Calculated properties

r²SCAN on HSE06 geometries run on monoclinic ZrO2 (P21/c), Al on Zr's site next to Hf on Zr's site, charge 0, spin 1/2, about C1 symmetry, nucleus: Zr with 7 O at 2.05 to 2.32 Å, 2.32 Å from the atom with the most spin (remark: a lower, rearranged state exists; the isotropic part is numerically unsure by about 3 MHz; the isotropic part lacks core polarization; in a test radical the isotropic part was over 25% off the all-electron value) finished: ⁹¹Zr isotropic hyperfine coupling constant = 8.46 MHz
PBEsol on HSE06 geometries run on ordered Hf0.5Zr0.5O2 (Pc), tungsten-gallium pair (W_Hf–Ga_Hf), polar orthorhombic phase, Hf and Zr in alternate (001) planes, charge -2, spin 3/2, about C1 symmetry, nucleus: Zr with 7 O at 2.04 to 2.25 Å, 3.43 Å from the atom with the most spin (remark: hardly checked against measurements for such a metal; the isotropic part is numerically unsure by about 3 MHz; the isotropic part lacks core polarization) finished: ⁹¹Zr isotropic hyperfine coupling constant = -6.34 MHz